monoclinic Sc$_{4}$As$_{2}$SeS (space group P2/m), neutral Sc vacancy defect (next to 3 As, 2 S and 1 Se), 32-atom supercell, referenced to the pure elements by PET-OMAD-S (machine-learned potential) => formation enthalpy 2.83 eV
tetragonal YZrGe(100) slab (space group P4/nmm), 12.4 Å thick film by vdW-DF-cx (remark: doubtful: it includes the strain energy of another functional's geometry) => γ$_{surf}$ 1.82 J/m^2
rhombohedral SrAsH (space group R3m), neutral H vacancy defect, simulation box of 48 atoms by HSE (remark: doubtful) => net magnetic moment of the simulation cell (spin only) 0.500 μ_B, maximum spin magnetic moment on a single atom 0.298 μ_B
orthorhombic Ta$_{2}$CoIrGe$_{2}$ (space group Pmc2$_{1}$) by OFR2 => N(E) within ~0.4 eV of E$_{F}$ 0.434 states/eV per atom